DFT results

r2SCAN+rVV10 predicts that the etch step (*N)2(*NH)Hf(NH2) + HF(g) + H2O(g) → (*N)2(*NH)HfF + H2O(g) + NH3(g) (HF replacing NH2, with H2O as the proton's relay; Hf in place of the reacting Si atom; the site also has a dative bond to *NH) on β-Si$_3$N$_4$(0001) with a mixed termination of 6.0 NH$_2$ nm⁻² and 6.0 NH nm⁻² (1.50 nm² slab model) (remark: a lower adsorbed state, with the proton already passed, may exist) has a zero-point correction to the co-adsorption energy of both molecules before reaction of 0.16 eV.
PBE0-D3(BJ)//ωB97X-D3(BJ) predicts that the gas-phase dissociation Zn(vinyl)2 → Zn(vinyl) + C2H3 (remark: not checked against measurements) has a bond dissociation energy at 0 K of 3.38 eV.
PBEsol ΔSCF on r2SCAN+rVV10 geometries predicts that an O atom (bonded to C, and to 3 Co of the surface) of intact adsorbed MeCHO on bare Co(0001) (coverage 1.19 per nm²) (remark: not checked against measurements) has a core-level O 1s binding-energy shift (relative to O bonded to C in gaseous MeCHO, after adding the adsorbate-free surface's work function) of -1.82 eV.
optB88-vdW//rev-vdW-DF2 gives a layer of adsorbed CHC on silicon-terminated TiSi$_2$ (111) with the C54 structure (Strukturbericht) (lateral cell area: 1.36 nm²) (remark: not checked against measurements; the surface itself rearranges; a forced packing, past saturation) a mean formation energy per adsorbate (12.5 per nm², against CH4(g) and H2(g)) of 3.67 eV.
r2SCAN+rVV10 gives a freestanding 6-cation-layer (100) slab cleaved from bulk C2/m β-Ga$_2$O$_3$ (orientation referred to a 12.2 Å × 3.0 Å × 5.8 Å cell, 2×1 periodic cell, after adsorption of 2 HCl per 35 Å² on each face) (remark: not checked against measurements) a surface stress along the cell's 6.08 Å edge (positive if tensile) of -2.23 N/m, a surface stress perpendicular to the cell's 6.08 Å edge (positive if tensile) of -1.63 N/m and a magnitude of the shear surface stress along the cell's 6.08 Å edge of 0.00 N/m.
LC-ωPBE predicts that Si dangling bond with mixed Ge/O/Si backbonding near the interface of a HfO$_2$/SiO$_2$ stack on Si$_{0.75}$Ge$_{0.25}$(001) pseudomorphic to Si (0.6 Å into the Si0.75Ge0.25 from interface 1, the upper (001) face of Si0.75Ge0.25 against SiO2, total charge 0, reaction: Si• + H2S → Si-SH + H) (remark: one path at one site in one model; the released atom ends up bonded, not free; an end point may not be fully relaxed; the path dips below its end; not checked against measurements) has an energy of the final state relative to the neutral dangling bond alone and H2S in the gas of 1.12 eV.
r²SCAN gives polar orthorhombic (Pca21) ZrO2 with Gd on 6.25% of the cation sites and Nb on 6.25% of the cation sites (stress-free, one quasi-random Zr28Gd2Nb2O64 cell, uniform polarization reversal with oxygen crossing the cation planes, through Pbcm) (remark: the same calculation in r2SCAN+rVV10 missed its lab check; real films switch at far lower fields) an intrinsic coercive field from the path's steepest slope (forward) of 14.2 MV/cm and an intrinsic coercive field from the path's steepest slope (backward) of 14.0 MV/cm.
r2SCAN+rVV10 on rescaled PBEsol geometries gives the close-packed steps (A and B in turn) on the (0001) surface of Ru [P63/mmc] (unreconstructed, one layer high, from the vicinal (01-16) surface with terraces 7.0 Å wide, mean of two alternating steps) (remark: this method missed its lab check) a step formation energy per period of 622 meV and a step formation energy per length of 230.5 meV/Å.
GGA-PBEsol predicts that the band of the O-H stretch of hydrogen-bonded OH bonded to two Hf (one mode per cell) at the reacting site before the step O-H* + SiMe2(NMe2)2 → O-SiMe2(NMe2)* + HNMe2 on hydroxyl-terminated monoclinic HfO$_2$($\bar{1}$11) with 2.3 terminal and 2.3 bridged OH per nm² (A$_{cell}$ = 1.3 nm²) (remark: not checked against measurements) has an infrared intensity (per cell, field normal to the surface) of 47 km/mol.
transition-state theory on optB88-vdW//r2SCAN+rVV10 predicts that the reaction O-H* + MoO2Cl2 → O-MoO2Cl* + HCl at a full inhibitor layer of butanal (bound by butanal + H* → C4H9O*; 3.0 per nm²), less one molecule per cell, on hydroxylated monoclinic ZrO2(-111), with 4.5 bridging OH per nm² (1.33 nm² cell, gas at 10 Pa) (remark: not checked against measurements; from a constrained structure, not a true saddle; other bonds change too; the products lie above the transition state; with estimated vibrations) has a log10 of the net rate per site in s⁻¹, ignoring competing reactions (250 °C) of 3.9, a log10 of the net rate per site in s⁻¹, ignoring competing reactions (400 °C) of 4.2 and a log10 of the net rate per site in s⁻¹, ignoring competing reactions (550 °C) of 4.1.
HSE06 on r2SCAN geometries predicts that an O atom (bonded to 2 Ga and 1 Zn; 3.11 Å from the defect) at an O vacancy holding one H (charge -1; as H on metal; the missing O was bonded to 3 Ga; nearest metals Ga at 1.9 Å, Ga at 1.9 Å, Ga at 2.3 Å, Zn at 3.2 Å and Ga at 3.3 Å) in amorphous Ga-Zn oxide (Ga:Zn = 2:1) (remark: such values missed their lab check; a learned potential made the glass; metals trap two of the electrons, and in HSE06 such forms are almost never as stable as charge +1) has a quadrupole coupling C_Q of ¹⁷O of 4.96 MHz.
PBE0-D3(BJ)/SMD//B3LYP-D4 predicts that the aqueous oxidation of the Si-C bond of Si(OSiH3)3-CH3 (a cluster model of a low-k organosilicate) by peracetic acid (3 additional explicit water molecules, 1 M etchant, stepwise oxidation) (remark: this method missed its lab check) has a Gibbs energy of the reactant complex relative to the separated reactants (25 °C) of 26.0 kJ/mol, a Gibbs energy of the intermediate relative to the separated reactants (adduct, 25 °C) of 94.7 kJ/mol, a Gibbs energy of the second transition state relative to the separated reactants (C-O forms, Si-C breaks, O-O breaks and H transfer, 25 °C) of 151.5 kJ/mol and a Gibbs energy of the product complex relative to the separated reactants (25 °C) of -307.6 kJ/mol.
HSE gives missing oxygen atom in amorphous In-Zn oxide with an In-to-Zn atomic ratio of 1:3 (average of 9 sites, O surrounded by 1 In + 3 Zn, Fermi level set to the CBM, referenced to ½O$_2$) (remark: a learned potential made the glass; not checked against measurements) a formation energy (charge +2) of 3.18 eV.
r2SCAN-D4/SMD//B3LYP-D4 with no outer waters and a literature proton hydration energy gives the aqueous half-reaction [RuF4(H2O)2] + e⁻ ⇌ [RuF4(H2O)2]⁻ (remark: the same calculation in ωB97M-V/SMD missed its lab check; the method's mean absolute error on like measurements is 0.26 V) a standard reduction potential vs SHE of 0.06 V.
B2GP-PLYP-D3(BJ)//ωB97X-D3(BJ) gives the gas-phase dissociation GaMe2(tBu) → GaMe(tBu) + CH3 (remark: not checked against measurements) a bond dissociation energy at 0 K of 3.13 eV.
scalar-relativistic r2SCAN gives the isolated neutral Na–Sc diatomic system (zero of energy at infinitely separated atoms, lowest electronic state obtained) (remark: not checked against measurements) an interaction energy (2.6 Å apart) of -0.112 eV and an interaction energy (2.8 Å apart) of -0.251 eV.
ωB97M(2)//PBE0-D3(BJ) predicts that the gas-phase reaction AgCl(NH3) → AgCl + NH3 (remark: not checked against measurements) has a bond dissociation enthalpy at 298 K of 129.1 kJ/mol.
PBEsol on r2SCAN+rVV10 geometries predicts that a Pca2_1 Hf$_{0.5}$Zr$_{0.5}$O$_2$ (100) slab in vacuum (6 cation layers) (polar axis c, Hf and Zr in alternate planes, 1×2 cell, bare, doped with 2 La for Hf and 1 O vacancy per 51 Å² cell, dopants in the second cation layer at the face with the lower vacuum level before doping) (remark: the same calculation in r2SCAN+rVV10 missed its lab check; the doped film is only metastable with the dopants in the middle) has a segregation energy from the film's middle (negative if favorable) of -0.162 eV per La.
ωB97M-V/SMD//B3LYP-D4 predicts that aqueous Si-N scission with H$_3$PO$_4$ as the etching species (Si(CH$_3$)$_2$(NH$_2$)-NHSiH$_3$ cluster for SiCN) (3 additional explicit water molecules, 1 M etchant, associative mechanism) (remark: this method missed its lab check) has a Gibbs energy of the product complex relative to the separated reactants (25 °C) of -40.5 kJ/mol.
rev-vdW-DF2//r2SCAN+rVV10 gives the reaction C7H18NO2Si* + H* → C3H9N + C4H10O2Si* at a full inhibitor layer of (3-aminopropyl)triethoxysilane (bound by APTES + H* → SiC7H18NO2* + C2H6O; 1.4 per nm²) on amorphous SiO2 with 4.1 OH per nm² (1.45 nm² cell) (remark: r2SCAN+rVV10 missed its lab check on layers' densities and losses; one patch of a glass that a learned potential made; the slab has a lower form) a reaction energy (to the adsorbed products) of 0.70 eV, a reaction energy (to the separated products) of 1.15 eV and a desorption energy of the gaseous product of 0.46 eV.
r2SCAN+rVV10 gives Mg in place of Hf at the 180° domain wall on (010) in polar orthorhombic (Pca21) HfO2 (with the tetragonal pattern reversed and the polar layers in register, which is locally Pbca, charge -2, defect at (0, 0, 0) of the non-polar parent's cell, one defect per 53 Å² of wall, wall moving with oxygen crossing the cation plane) (remark: not checked against measurements; uncorrected for its images' field, which can attract the wall) a barrier for the wall to step through the defect (easier direction) of 0.943 eV, a barrier for the wall to step through the defect (harder direction) of 1.004 eV, a highest overall climb for the wall to pass the defect (easier direction) of 0.971 eV and a highest overall climb for the wall to pass the defect (harder direction) of 1.004 eV.
r2SCAN+rVV10//rev-vdW-DF2 predicts that HfNF* on Hf/N-terminated HfN(100) (remark: the same calculation in rev-vdW-DF2 missed its lab check) has a formation energy (against Hf(s), HF(g), NH3(g) and H2(g)) of -2.82 eV.
transition-state theory on RPBE//r2SCAN+rVV10 gives the reaction Et* → CH2=CH2* + H* (ligand's decomposition on a metal; following C2H6 → Et* + H) on clean Mo(110) (lateral cell area of 1.12 nm²) a log10 of the rate constant of crossing the barrier in s⁻¹ (100 °C) of 10.0, a log10 of the rate constant of crossing the barrier in s⁻¹ (200 °C) of 10.7, a log10 of the rate constant of crossing the barrier in s⁻¹ (300 °C) of 11.1 and a log10 of the rate constant of crossing the barrier in s⁻¹ (400 °C) of 11.5.
ωB97M(2)//PBE0-D3(BJ) gives the gas-phase reaction Hf(OMe)4 + H2O → Hf(OH)(OMe)3 + MeOH (remark: not checked against measurements) a reaction enthalpy at 298 K of 10.0 kJ/mol.